1. W2MoO9 (Cmmm), +1% biaxial strain in the (001) plane: PET-OMAD-S (machine-learned potential) energy relative to the unstrained cell 4.038 meV/atom, mean in-plane stress, positive in tension 4.250 GPa
2. CaCu5-type YCo<sub>5</sub>, -0.75% axial strain in the [0001] direction: SevenNet-0 (machine-learned potential) energy relative to the unstrained cell 0.416 meV/atom, uniaxial stress, positive in tension -1.283 GPa